Computed values

According to Boltzmann equation in PET-MAD (on a structure that the potential relaxed and DFT didn't), SrZn2F6 (P-31m) (temperature: 300) has an isotropic average of the lattice thermal conductivity κ_l at 300 K from MLP-based BTE calculations of 3.00 W/m·K, a largest principal value of the lattice thermal conductivity tensor at 300 K (machine learning interatomic potential, phonon BTE) of 3.30 W/m·K, a min. principal κ_L (300 K, BTE, MLIP) of 2.60 W/m·K, a lattice thermal conductivity anisotropy ratio κ_max/κ_min at 300 K (BTE, machine-learned potential) of 1.26, an average lattice thermal conductivity without isotope scattering at 300 K from the Boltzmann transport equation with a machine-learned interatomic potential of 3.10 W/m·K and an avg. phonon linewidth/frequency (300 K, BTE, ML potential) of 4.3 %.

At the Boltzmann equation in PET-MAD (on a structure that the potential relaxed and DFT didn't) level, ordered Na0.5Li2.5N (#191) (temperature: 300) shows an isotropic average of the lattice thermal conductivity κ_l at 300 K from MLP-based BTE calculations of 4.40 W/m·K, an average lattice thermal conductivity without isotope scattering at 300 K from the Boltzmann transport equation with a machine-learned interatomic potential of 4.50 W/m·K, an avg. phonon linewidth/frequency (300 K, BTE, ML potential) of 6.7 % and a MFP below which phonons contribute 50% of κ_lat at 300 K (ML potential, BTE) of 3.1 nm.

At the Boltzmann equation in PET-MAD, on a structure that the potential relaxed and DFT didn't level, KY(TeO3)2 (P21/c) (temperature: 300) shows an isotropic average of the lattice thermal conductivity κ_l at 300 K from MLP-based BTE calculations of 1.25 W/m·K, a largest principal value of the lattice thermal conductivity tensor at 300 K (machine learning interatomic potential, phonon BTE) of 1.59 W/m·K, a min. principal κ_L (300 K, BTE, MLIP) of 1.03 W/m·K, a lattice thermal conductivity anisotropy ratio κ_max/κ_min at 300 K (BTE, machine-learned potential) of 1.54, an average lattice thermal conductivity without isotope scattering at 300 K from the Boltzmann transport equation with a machine-learned interatomic potential of 1.25 W/m·K and an avg. phonon linewidth/frequency (300 K, BTE, ML potential) of 4.3 %.

At the Boltzmann equation in PET-MAD, on a structure that the potential relaxed and DFT didn't level, K2Sr2OI4 (#72) (temperature: 300) shows an isotropic average of the lattice thermal conductivity κ_l at 300 K from MLP-based BTE calculations of 0.50 W/m·K, a largest principal value of the lattice thermal conductivity tensor at 300 K (machine learning interatomic potential, phonon BTE) of 0.85 W/m·K, a min. principal κ_L (300 K, BTE, MLIP) of 0.31 W/m·K, a lattice thermal conductivity anisotropy ratio κ_max/κ_min at 300 K (BTE, machine-learned potential) of 2.80, an average lattice thermal conductivity without isotope scattering at 300 K from the Boltzmann transport equation with a machine-learned interatomic potential of 0.50 W/m·K and an avg. phonon linewidth/frequency (300 K, BTE, ML potential) of 7.6 %.

At the Boltzmann equation in PET-MAD, on a structure that the potential relaxed and DFT didn't level, YMgPS (#156) (temperature: 300) shows an isotropic average of the lattice thermal conductivity κ_l at 300 K from MLP-based BTE calculations of 9.50 W/m·K, a largest principal value of the lattice thermal conductivity tensor at 300 K (machine learning interatomic potential, phonon BTE) of 9.77 W/m·K, a min. principal κ_L (300 K, BTE, MLIP) of 8.95 W/m·K, a lattice thermal conductivity anisotropy ratio κ_max/κ_min at 300 K (BTE, machine-learned potential) of 1.09, an average lattice thermal conductivity without isotope scattering at 300 K from the Boltzmann transport equation with a machine-learned interatomic potential of 9.59 W/m·K and an avg. phonon linewidth/frequency (300 K, BTE, ML potential) of 1.1 %.

At the Boltzmann equation in PET-MAD (on a structure that the potential relaxed and DFT didn't) level, NaCo2AuO4 (P-6m2) (temperature: 300) shows an isotropic average of the lattice thermal conductivity κ_l at 300 K from MLP-based BTE calculations of 41.00 W/m·K, a largest principal value of the lattice thermal conductivity tensor at 300 K (machine learning interatomic potential, phonon BTE) of 58.20 W/m·K, a min. principal κ_L (300 K, BTE, MLIP) of 6.60 W/m·K, a lattice thermal conductivity anisotropy ratio κ_max/κ_min at 300 K (BTE, machine-learned potential) of 8.85, an average lattice thermal conductivity without isotope scattering at 300 K from the Boltzmann transport equation with a machine-learned interatomic potential of 41.00 W/m·K and an avg. phonon linewidth/frequency (300 K, BTE, ML potential) of 0.7 %.

According to Boltzmann equation in PET-MAD, on a structure that the potential relaxed and DFT didn't, olivine-type Mg2GeS4 (temperature: 300) has an isotropic average of the lattice thermal conductivity κ_l at 300 K from MLP-based BTE calculations of 4.12 W/m·K, a largest principal value of the lattice thermal conductivity tensor at 300 K (machine learning interatomic potential, phonon BTE) of 5.32 W/m·K, a min. principal κ_L (300 K, BTE, MLIP) of 3.02 W/m·K, a lattice thermal conductivity anisotropy ratio κ_max/κ_min at 300 K (BTE, machine-learned potential) of 1.77, an average lattice thermal conductivity without isotope scattering at 300 K from the Boltzmann transport equation with a machine-learned interatomic potential of 4.17 W/m·K and an avg. phonon linewidth/frequency (300 K, BTE, ML potential) of 1.8 %.

According to Boltzmann equation in PET-MAD, on a structure that the potential relaxed and DFT didn't, PdPS (#13) (temperature: 300) has an isotropic average of the lattice thermal conductivity κ_l at 300 K from MLP-based BTE calculations of 19.07 W/m·K, a largest principal value of the lattice thermal conductivity tensor at 300 K (machine learning interatomic potential, phonon BTE) of 30.08 W/m·K, a min. principal κ_L (300 K, BTE, MLIP) of 1.46 W/m·K, a lattice thermal conductivity anisotropy ratio κ_max/κ_min at 300 K (BTE, machine-learned potential) of 20.55, an average lattice thermal conductivity without isotope scattering at 300 K from the Boltzmann transport equation with a machine-learned interatomic potential of 19.75 W/m·K and an avg. phonon linewidth/frequency (300 K, BTE, ML potential) of 0.6 %.

At the Boltzmann equation in PET-OMAD (on a structure that the potential relaxed and DFT didn't) level, BiTaO4 (#15) (temperature: 300) shows an isotropic average of the lattice thermal conductivity κ_l at 300 K from MLP-based BTE calculations of 3.00 W/m·K, a largest principal value of the lattice thermal conductivity tensor at 300 K (machine learning interatomic potential, phonon BTE) of 4.10 W/m·K, a min. principal κ_L (300 K, BTE, MLIP) of 2.40 W/m·K, a lattice thermal conductivity anisotropy ratio κ_max/κ_min at 300 K (BTE, machine-learned potential) of 1.69, an average lattice thermal conductivity without isotope scattering at 300 K from the Boltzmann transport equation with a machine-learned interatomic potential of 3.00 W/m·K and an avg. phonon linewidth/frequency (300 K, BTE, ML potential) of 3.7 %.

According to Boltzmann equation in PET-MAD, on a structure that the potential relaxed and DFT didn't, ZnGa3TiN5 (#20) (temperature: 300) has an isotropic average of the lattice thermal conductivity κ_l at 300 K from MLP-based BTE calculations of 63.43 W/m·K, a largest principal value of the lattice thermal conductivity tensor at 300 K (machine learning interatomic potential, phonon BTE) of 67.65 W/m·K, a min. principal κ_L (300 K, BTE, MLIP) of 59.52 W/m·K, a lattice thermal conductivity anisotropy ratio κ_max/κ_min at 300 K (BTE, machine-learned potential) of 1.14, an average lattice thermal conductivity without isotope scattering at 300 K from the Boltzmann transport equation with a machine-learned interatomic potential of 68.96 W/m·K and an avg. phonon linewidth/frequency (300 K, BTE, ML potential) of 0.5 %.

According to Boltzmann equation in PET-MAD (on a structure that the potential relaxed and DFT didn't), GaAl2N3 (#156) (temperature: 300) has an isotropic average of the lattice thermal conductivity κ_l at 300 K from MLP-based BTE calculations of 116.2 W/m·K, a largest principal value of the lattice thermal conductivity tensor at 300 K (machine learning interatomic potential, phonon BTE) of 145.3 W/m·K, a min. principal κ_L (300 K, BTE, MLIP) of 57.9 W/m·K, a lattice thermal conductivity anisotropy ratio κ_max/κ_min at 300 K (BTE, machine-learned potential) of 2.51, an average lattice thermal conductivity without isotope scattering at 300 K from the Boltzmann transport equation with a machine-learned interatomic potential of 122.7 W/m·K and a MFP below which phonons contribute 50% of κ_lat at 300 K (ML potential, BTE) of 147.4 nm.

At the Boltzmann equation in PET-MAD, on a structure that the potential relaxed and DFT didn't level, MgZnNBr (Cmcm) (temperature: 300) shows an isotropic average of the lattice thermal conductivity κ_l at 300 K from MLP-based BTE calculations of 3.88 W/m·K, a largest principal value of the lattice thermal conductivity tensor at 300 K (machine learning interatomic potential, phonon BTE) of 5.44 W/m·K, a min. principal κ_L (300 K, BTE, MLIP) of 1.65 W/m·K, a lattice thermal conductivity anisotropy ratio κ_max/κ_min at 300 K (BTE, machine-learned potential) of 3.29, an average lattice thermal conductivity without isotope scattering at 300 K from the Boltzmann transport equation with a machine-learned interatomic potential of 4.00 W/m·K and an avg. phonon linewidth/frequency (300 K, BTE, ML potential) of 3.2 %.

At the Boltzmann equation in PET-OMat, on a structure that the potential relaxed and DFT didn't level, TbAgTe2 (#19) (temperature: 300) shows an isotropic average of the lattice thermal conductivity κ_l at 300 K from MLP-based BTE calculations of 0.70 W/m·K, a largest principal value of the lattice thermal conductivity tensor at 300 K (machine learning interatomic potential, phonon BTE) of 0.72 W/m·K, a min. principal κ_L (300 K, BTE, MLIP) of 0.69 W/m·K, a lattice thermal conductivity anisotropy ratio κ_max/κ_min at 300 K (BTE, machine-learned potential) of 1.05, an average lattice thermal conductivity without isotope scattering at 300 K from the Boltzmann transport equation with a machine-learned interatomic potential of 0.70 W/m·K and an avg. phonon linewidth/frequency (300 K, BTE, ML potential) of 6.2 %.

At the Boltzmann equation in PET-MAD, on a structure that the potential relaxed and DFT didn't level, Y2HgS4 (#227) (temperature: 300) shows an isotropic average of the lattice thermal conductivity κ_l at 300 K from MLP-based BTE calculations of 1.42 W/m·K, a largest principal value of the lattice thermal conductivity tensor at 300 K (machine learning interatomic potential, phonon BTE) of 1.42 W/m·K, a min. principal κ_L (300 K, BTE, MLIP) of 1.42 W/m·K, a lattice thermal conductivity anisotropy ratio κ_max/κ_min at 300 K (BTE, machine-learned potential) of 1.00, an average lattice thermal conductivity without isotope scattering at 300 K from the Boltzmann transport equation with a machine-learned interatomic potential of 1.42 W/m·K and an avg. phonon linewidth/frequency (300 K, BTE, ML potential) of 3.5 %.

At the Boltzmann equation in PET-MAD, on a structure that the potential relaxed and DFT didn't level, CsBaSb (#194) (temperature: 300) shows an isotropic average of the lattice thermal conductivity κ_l at 300 K from MLP-based BTE calculations of 1.04 W/m·K, a largest principal value of the lattice thermal conductivity tensor at 300 K (machine learning interatomic potential, phonon BTE) of 1.04 W/m·K, a min. principal κ_L (300 K, BTE, MLIP) of 1.03 W/m·K, a lattice thermal conductivity anisotropy ratio κ_max/κ_min at 300 K (BTE, machine-learned potential) of 1.01, an average lattice thermal conductivity without isotope scattering at 300 K from the Boltzmann transport equation with a machine-learned interatomic potential of 1.04 W/m·K and an avg. phonon linewidth/frequency (300 K, BTE, ML potential) of 3.7 %.

At the Boltzmann equation in PET-MAD, on a structure that the potential relaxed and DFT didn't level, ZrSn2O6 (#162) (temperature: 300, grain: 20) shows an isotropic average of the lattice thermal conductivity κ_l at 300 K from MLP-based BTE calculations of 16.99 W/m·K, a largest principal value of the lattice thermal conductivity tensor at 300 K (machine learning interatomic potential, phonon BTE) of 18.15 W/m·K, a min. principal κ_L (300 K, BTE, MLIP) of 14.67 W/m·K, a lattice thermal conductivity anisotropy ratio κ_max/κ_min at 300 K (BTE, machine-learned potential) of 1.24, an average lattice thermal conductivity without isotope scattering at 300 K from the Boltzmann transport equation with a machine-learned interatomic potential of 17.49 W/m·K and an avg. phonon linewidth/frequency (300 K, BTE, ML potential) of 1.1 %.

According to Boltzmann equation in PET-MAD, on a structure that the potential relaxed and DFT didn't, defect chalcopyrite HgGa2S4 (temperature: 300) has an isotropic average of the lattice thermal conductivity κ_l at 300 K from MLP-based BTE calculations of 2.29 W/m·K, a largest principal value of the lattice thermal conductivity tensor at 300 K (machine learning interatomic potential, phonon BTE) of 2.30 W/m·K, a min. principal κ_L (300 K, BTE, MLIP) of 2.27 W/m·K, a lattice thermal conductivity anisotropy ratio κ_max/κ_min at 300 K (BTE, machine-learned potential) of 1.01, an average lattice thermal conductivity without isotope scattering at 300 K from the Boltzmann transport equation with a machine-learned interatomic potential of 2.31 W/m·K and an avg. phonon linewidth/frequency (300 K, BTE, ML potential) of 2.1 %.

At the Boltzmann equation in PET-MAD, on a structure that the potential relaxed and DFT didn't level, AlZrF7 (#67) (temperature: 300) shows an isotropic average of the lattice thermal conductivity κ_l at 300 K from MLP-based BTE calculations of 6.60 W/m·K, a largest principal value of the lattice thermal conductivity tensor at 300 K (machine learning interatomic potential, phonon BTE) of 8.33 W/m·K, a min. principal κ_L (300 K, BTE, MLIP) of 5.14 W/m·K, a lattice thermal conductivity anisotropy ratio κ_max/κ_min at 300 K (BTE, machine-learned potential) of 1.62, an average lattice thermal conductivity without isotope scattering at 300 K from the Boltzmann transport equation with a machine-learned interatomic potential of 6.62 W/m·K and an avg. phonon linewidth/frequency (300 K, BTE, ML potential) of 2.5 %.

At the Boltzmann equation in PET-MAD, on a structure that the potential relaxed and DFT didn't level, BiScO4 (#65) (temperature: 300) shows an isotropic average of the lattice thermal conductivity κ_l at 300 K from MLP-based BTE calculations of 21.63 W/m·K, a largest principal value of the lattice thermal conductivity tensor at 300 K (machine learning interatomic potential, phonon BTE) of 30.70 W/m·K, a min. principal κ_L (300 K, BTE, MLIP) of 14.23 W/m·K, a lattice thermal conductivity anisotropy ratio κ_max/κ_min at 300 K (BTE, machine-learned potential) of 2.16, an average lattice thermal conductivity without isotope scattering at 300 K from the Boltzmann transport equation with a machine-learned interatomic potential of 21.64 W/m·K and an avg. phonon linewidth/frequency (300 K, BTE, ML potential) of 1.3 %.

At the Boltzmann equation in PET-MAD, on a structure that the potential relaxed and DFT didn't level, HgBeF4 (#88) (temperature: 300) shows an isotropic average of the lattice thermal conductivity κ_l at 300 K from MLP-based BTE calculations of 2.03 W/m·K, a largest principal value of the lattice thermal conductivity tensor at 300 K (machine learning interatomic potential, phonon BTE) of 2.43 W/m·K, a min. principal κ_L (300 K, BTE, MLIP) of 1.23 W/m·K, a lattice thermal conductivity anisotropy ratio κ_max/κ_min at 300 K (BTE, machine-learned potential) of 1.97, an average lattice thermal conductivity without isotope scattering at 300 K from the Boltzmann transport equation with a machine-learned interatomic potential of 2.03 W/m·K and an avg. phonon linewidth/frequency (300 K, BTE, ML potential) of 4.2 %.

At the Boltzmann equation in PET-MAD (on a structure that the potential relaxed and DFT didn't) level, ordered Ga0.5Al0.5N (#156) (temperature: 300) shows an isotropic average of the lattice thermal conductivity κ_l at 300 K from MLP-based BTE calculations of 110.7 W/m·K, a largest principal value of the lattice thermal conductivity tensor at 300 K (machine learning interatomic potential, phonon BTE) of 135.6 W/m·K, a min. principal κ_L (300 K, BTE, MLIP) of 60.9 W/m·K, a lattice thermal conductivity anisotropy ratio κ_max/κ_min at 300 K (BTE, machine-learned potential) of 2.23, an average lattice thermal conductivity without isotope scattering at 300 K from the Boltzmann transport equation with a machine-learned interatomic potential of 121.3 W/m·K and an avg. phonon linewidth/frequency (300 K, BTE, ML potential) of 0.2 %.

At the Boltzmann equation in PET-OMat, on a structure that the potential relaxed and DFT didn't level, Ba3Rh(CN)3 (#176) (temperature: 300) shows an isotropic average of the lattice thermal conductivity κ_l at 300 K from MLP-based BTE calculations of 1.43 W/m·K, a largest principal value of the lattice thermal conductivity tensor at 300 K (machine learning interatomic potential, phonon BTE) of 1.81 W/m·K, a min. principal κ_L (300 K, BTE, MLIP) of 1.24 W/m·K, a lattice thermal conductivity anisotropy ratio κ_max/κ_min at 300 K (BTE, machine-learned potential) of 1.46, an average lattice thermal conductivity without isotope scattering at 300 K from the Boltzmann transport equation with a machine-learned interatomic potential of 1.43 W/m·K and an avg. phonon linewidth/frequency (300 K, BTE, ML potential) of 7.5 %.

According to Boltzmann equation in PET-MAD, on a structure that the potential relaxed and DFT didn't, Na2ZnNi3O8 (#12) (temperature: 300) has an isotropic average of the lattice thermal conductivity κ_l at 300 K from MLP-based BTE calculations of 5.86 W/m·K, a largest principal value of the lattice thermal conductivity tensor at 300 K (machine learning interatomic potential, phonon BTE) of 8.13 W/m·K, a min. principal κ_L (300 K, BTE, MLIP) of 2.06 W/m·K, a lattice thermal conductivity anisotropy ratio κ_max/κ_min at 300 K (BTE, machine-learned potential) of 3.94, an average lattice thermal conductivity without isotope scattering at 300 K from the Boltzmann transport equation with a machine-learned interatomic potential of 5.94 W/m·K and an avg. phonon linewidth/frequency (300 K, BTE, ML potential) of 2.6 %.

According to Boltzmann equation in PET-MAD, on a structure that the potential relaxed and DFT didn't, PtSe2 (#164) (temperature: 300) has an isotropic average of the lattice thermal conductivity κ_l at 300 K from MLP-based BTE calculations of 35.56 W/m·K, a largest principal value of the lattice thermal conductivity tensor at 300 K (machine learning interatomic potential, phonon BTE) of 52.06 W/m·K, a min. principal κ_L (300 K, BTE, MLIP) of 2.55 W/m·K, a lattice thermal conductivity anisotropy ratio κ_max/κ_min at 300 K (BTE, machine-learned potential) of 20.44, an average lattice thermal conductivity without isotope scattering at 300 K from the Boltzmann transport equation with a machine-learned interatomic potential of 37.13 W/m·K and an avg. phonon linewidth/frequency (300 K, BTE, ML potential) of 0.4 %. As measured, it has a thermal conductivity of 38.9 W/(m K) (in the basal plane, 42 nm thick flake, from Eg mode, optothermal Raman).

At the Boltzmann equation in PET-OMat, on a structure that the potential relaxed and DFT didn't level, Ba2UO5 (#15) (temperature: 300) shows an isotropic average of the lattice thermal conductivity κ_l at 300 K from MLP-based BTE calculations of 2.77 W/m·K, a largest principal value of the lattice thermal conductivity tensor at 300 K (machine learning interatomic potential, phonon BTE) of 3.19 W/m·K, a min. principal κ_L (300 K, BTE, MLIP) of 2.49 W/m·K, a lattice thermal conductivity anisotropy ratio κ_max/κ_min at 300 K (BTE, machine-learned potential) of 1.28, an average lattice thermal conductivity without isotope scattering at 300 K from the Boltzmann transport equation with a machine-learned interatomic potential of 2.77 W/m·K and an avg. phonon linewidth/frequency (300 K, BTE, ML potential) of 3.7 %.

At the Boltzmann equation in PET-OMat, on a structure that the potential relaxed and DFT didn't level, CaTh(PO4)2 (#7) (temperature: 300) shows an isotropic average of the lattice thermal conductivity κ_l at 300 K from MLP-based BTE calculations of 1.84 W/m·K, a largest principal value of the lattice thermal conductivity tensor at 300 K (machine learning interatomic potential, phonon BTE) of 2.22 W/m·K, a min. principal κ_L (300 K, BTE, MLIP) of 1.55 W/m·K, a lattice thermal conductivity anisotropy ratio κ_max/κ_min at 300 K (BTE, machine-learned potential) of 1.43, an average lattice thermal conductivity without isotope scattering at 300 K from the Boltzmann transport equation with a machine-learned interatomic potential of 1.84 W/m·K and an avg. phonon linewidth/frequency (300 K, BTE, ML potential) of 2.6 %.

At the Boltzmann equation in PET-MAD, on a structure that the potential relaxed and DFT didn't level, SrGa2S4 (#97) (temperature: 300) shows an isotropic average of the lattice thermal conductivity κ_l at 300 K from MLP-based BTE calculations of 3.16 W/m·K, a largest principal value of the lattice thermal conductivity tensor at 300 K (machine learning interatomic potential, phonon BTE) of 6.00 W/m·K, a min. principal κ_L (300 K, BTE, MLIP) of 1.73 W/m·K, a lattice thermal conductivity anisotropy ratio κ_max/κ_min at 300 K (BTE, machine-learned potential) of 3.46, an average lattice thermal conductivity without isotope scattering at 300 K from the Boltzmann transport equation with a machine-learned interatomic potential of 3.18 W/m·K and an avg. phonon linewidth/frequency (300 K, BTE, ML potential) of 2.9 %.

At the Boltzmann equation in PET-MAD, on a structure that the potential relaxed and DFT didn't level, RbCuTeO3 (#11) (temperature: 300) shows an isotropic average of the lattice thermal conductivity κ_l at 300 K from MLP-based BTE calculations of 0.73 W/m·K, a largest principal value of the lattice thermal conductivity tensor at 300 K (machine learning interatomic potential, phonon BTE) of 0.98 W/m·K, a min. principal κ_L (300 K, BTE, MLIP) of 0.49 W/m·K, a lattice thermal conductivity anisotropy ratio κ_max/κ_min at 300 K (BTE, machine-learned potential) of 2.01, an average lattice thermal conductivity without isotope scattering at 300 K from the Boltzmann transport equation with a machine-learned interatomic potential of 0.74 W/m·K and an avg. phonon linewidth/frequency (300 K, BTE, ML potential) of 5.4 %.

At the Boltzmann equation in PET-MAD (on a structure that the potential relaxed and DFT didn't) level, MgPtO3 (R-3) (temperature: 300, grain: 20) shows an isotropic average of the lattice thermal conductivity κ_l at 300 K from MLP-based BTE calculations of 18.80 W/m·K, a largest principal value of the lattice thermal conductivity tensor at 300 K (machine learning interatomic potential, phonon BTE) of 21.70 W/m·K, a min. principal κ_L (300 K, BTE, MLIP) of 12.8 W/m·K, a lattice thermal conductivity anisotropy ratio κ_max/κ_min at 300 K (BTE, machine-learned potential) of 1.70, an average lattice thermal conductivity without isotope scattering at 300 K from the Boltzmann transport equation with a machine-learned interatomic potential of 18.90 W/m·K and an avg. phonon linewidth/frequency (300 K, BTE, ML potential) of 1.0 %.

At the Boltzmann equation in PET-MAD, on a structure that the potential relaxed and DFT didn't level, SrHgO2 (#166) (temperature: 300) shows an isotropic average of the lattice thermal conductivity κ_l at 300 K from MLP-based BTE calculations of 12.53 W/m·K, a largest principal value of the lattice thermal conductivity tensor at 300 K (machine learning interatomic potential, phonon BTE) of 18.23 W/m·K, a min. principal κ_L (300 K, BTE, MLIP) of 9.67 W/m·K, a lattice thermal conductivity anisotropy ratio κ_max/κ_min at 300 K (BTE, machine-learned potential) of 1.89, an average lattice thermal conductivity without isotope scattering at 300 K from the Boltzmann transport equation with a machine-learned interatomic potential of 12.64 W/m·K and an avg. phonon linewidth/frequency (300 K, BTE, ML potential) of 2.0 %.

According to Boltzmann equation in PET-MAD, on a structure that the potential relaxed and DFT didn't, BaHfN2 (#129) (temperature: 300) has an isotropic average of the lattice thermal conductivity κ_l at 300 K from MLP-based BTE calculations of 7.90 W/m·K, a largest principal value of the lattice thermal conductivity tensor at 300 K (machine learning interatomic potential, phonon BTE) of 9.22 W/m·K, a min. principal κ_L (300 K, BTE, MLIP) of 5.25 W/m·K, a lattice thermal conductivity anisotropy ratio κ_max/κ_min at 300 K (BTE, machine-learned potential) of 1.75, an average lattice thermal conductivity without isotope scattering at 300 K from the Boltzmann transport equation with a machine-learned interatomic potential of 7.93 W/m·K and an avg. phonon linewidth/frequency (300 K, BTE, ML potential) of 1.3 %.

At the Boltzmann equation in PET-MAD, on a structure that the potential relaxed and DFT didn't level, Cd2GeO4 (#70) (temperature: 300) shows an isotropic average of the lattice thermal conductivity κ_l at 300 K from MLP-based BTE calculations of 3.46 W/m·K, an average lattice thermal conductivity without isotope scattering at 300 K from the Boltzmann transport equation with a machine-learned interatomic potential of 3.48 W/m·K, an avg. phonon linewidth/frequency (300 K, BTE, ML potential) of 4.0 %, a wave-like tunneling fraction of κ_L at 300 K from the Boltzmann transport equation with a machine learning potential of 12 %, a four-phonon scattering fraction for heat-carrying phonons at 300 K (BTE, MLIP) of 9 % and a MFP below which phonons contribute 50% of κ_lat at 300 K (ML potential, BTE) of 27.1 nm.